crystal, symmetry, method, remark, result
orthorhombic K₄AuH₃ (potassium gold hydride), "Fmmm, No. 69", r2SCAN50, -, computed direct band gap 4.724 eV
tetragonal Sr₄Sb₂O, "I4mm, No. 107", LDA, doubtful, volume 28.5 Å3/atom